Simulation summary

compound & case & functional & remark & lower bound on the base-10 logarithm of the uptake rate on Pt(111) relative to SiO2 at 400 °C & lower bound on the base-10 logarithm of the uptake rate on Pt(111) relative to SiO2 at 550 °C & upper limit of the common logarithm of the uptake rate on Pt(111) divided by that on SiO2, 400 °C & upper limit of the common logarithm of the uptake rate on Pt(111) divided by that on SiO2, 550 °C \\
\hline
bare platinum(111) versus amorphous SiO2, OH coverage 4.1 nm⁻² & initial uptake of MoOCl4 with no inhibitor, P_prec = 10 Pa & transition-state theory on optB88-vdW//r2SCAN+rVV10 (no better than guessing on published processes) & r2SCAN+rVV10 missed its lab check on sticking probabilities; first steps on ideal surfaces, not a film's selectivity; one patch of a glass that a learned potential made; the limits are for a further step that takes 1 s or no time; the slab has a lower form; this approach missed its lab check on selectivity; uptake on Pt(111) may be too high & -0.6 & -2.7 & 1.9 & 2.4 \\